First-principles data

crystal	symmetry	method	volume [Å³ per atom]
tetragonal CdClF	P4/nmm, no. 129	rev-vdW-DF2	16.1
trigonal ScAl₂Se₃Br₂	P3̄m1, no. 164	r2SCAN+D4	26.8